First-principles data

Calculations on a neutral Ti-site vacancy in RuSiTi (Pnma, #62) (supercell of 24 atoms) with r²SCAN (remark: doubtful: the average over energy may be far from the value at the Fermi level itself, and can even change the other way) yield a density of states within about 0.4 eV of the Fermi level of 0.564 states/eV per atom.

With WC, we obtain for HfIr2Ga (Fmmm) a density of states within about 0.4 eV of the Fermi level of 0.232 states/eV per atom.

Calculations on the (11-20) surface plane of C2HfTi2 (R-3m, #166) (9.4 Å thick film) with SOGGA yield a work function of 3.23 eV.

Calculations on W substituting for Al in delafossite CuAlO2 (R-3m) (1 in 13) with r2SCAN+D3(BJ)-ATM yield a calculated widest gap near the Fermi level of 1.059 eV and a calculated gap between filled and empty levels of 1.059 eV.

Calculations on a neutral Au interstitial in Au6Ag5Cu (Immm) (36-atom cell, from the pure elements) with GGA-PBEsol yield a formation energy of 2.71 eV.

With B1WC, we obtain for LaLuO12W3 (Cc, #9) an onset of strong absorption (10 per μm) of 5.367 eV, a reflectance at 589 nm of 12.18 %, a refractive index at 589 nm of 2.072, an extinction coefficient at 589 nm of 0.000, a refractive index at 193 nm of 2.689 and an extinction coefficient at 193 nm of 1.036.

With MACE-MPA-0 (machine-learned potential), we obtain for neutral antisite Pd on the Sc sublattice (14-fold site) in Au2GaPdSc4 (R-3m, #166) (32 atoms per supercell, pure elements as reference) a formation energy of 0.29 eV.

Calculations on Ir3Ni (P-6m2, #187) with HSE yield a density of states within about 0.4 eV of the Fermi level of 0.900 states/eV per atom.

Calculations on the (010) surface plane of Au7Ga2Zn2 (Imm2, #44) (6.2 Å thick film) with r²SCAN (remark: doubtful: the k-mesh, or the interpolation on it, may be too coarse) yield a work function of 4.57 eV.

Calculations on Zn substituting for Si in Sc4SiAsS2 (P2/m) (1 in 4) with HSEsol yield a density of states within about 0.4 eV of the Fermi level of 0.270 states/eV per atom.

Calculations on the (101) surface plane of Rh5W4Zn (P4/mmm, #123) (5.4 Å thick film) with HSE yield a density of states within about 0.2 eV of the Fermi level of 0.706 states/eV per atom.

With r2SCAN+rVV10, we obtain for BrClCo2Te2 (Pmm2, #25) a spin polarisation near the Fermi level of -5.80 % and a largest spin moment on one atom of 0.310 μB.

With HISS, we obtain for Al2CaZn2 (Cmme, #67) a density of states within about 0.4 eV of the Fermi level of 0.293 states/eV per atom.

With mBEEF, we obtain for a substitutional Pb impurity at the Si site in BaScSi (P4/nmm, #129) (sublattice concentration 1/8) (remark: doubtful: it includes the strain energy of another functional's geometry) a substitution energy of -0.05 eV.

Calculations on a neutral Ag-site vacancy in Ag2Mo5 (I4/mmm, #139) (35-atom cell, Ag-rich growth conditions) with GGA-PBEsol yield a formation energy of 0.76 eV.

With mTASK, we obtain for a film with its surfaces parallel to the (100) planes of MgPSn (thickness ≈ 9 Å, indices referred to the ordered cell) a work function of 3.02 eV.